First-principles data

orthorhombic Tl2Ba2O5 (#46), +2.4% biaxial strain in the (001) plane by GGA-PBEsol -> minimum optical phonon frequency ω_min at the Γ point (imaginary modes negative) -268.5 cm^-1